Calculated properties

1. Cl-Si(100) surface (2×1, 1 Cl on each dimer atom), etch step Cl2(g) → Cl (held as an anion, near the surface but with no covalent bond to it) + Cl (on the site's own Si and its neighbour Ge), with the surface's Si-Ge parted (the first reaction of Cl2 near the Si-Ge back bond of (*Ge)2(*GeCl)SiCl; Ge in place of three of the site's Si neighbours), simulation cell of 1.18 nm²: HSE06-D3(BJ)//r²SCAN+rVV10 (remark: r2SCAN+rVV10 missed its lab check on barriers; another bond may react more easily) E_a (from the adsorbed state) 0.77 eV, E_TS (relative to separated reactants) 0.56 eV, backward barrier 0.47 eV, overall activation barrier ΔE‡ (largest uphill difference between any state and a subsequent one) 0.77 eV
2. unsupported (010) nanosheet comprising 6 cationic layers of orthorhombic Pca21-HfO2, polar axis c, 2×1 cell, bare, doped with 1 La for Hf and 1 interstitial H per 53 Å² cell, dopants in the second cation layer at the face with the higher vacuum level before doping: one-shot HSE06 on r²SCAN+rVV10 orbitals and geometries (remark: not checked against measurements; the k-mesh can miss a band edge) E_vac − E_VBM at the face with the higher vacuum level before doping 8.89 eV, E_vac − E_VBM at the face with the lower vacuum level before doping 8.88 eV, EA on the side with the higher vacuum level before dopant incorporation 3.31 eV, electron affinity at the face with the lower vacuum level before doping 3.30 eV, calculated E_gap (counting any surface states) 5.58 eV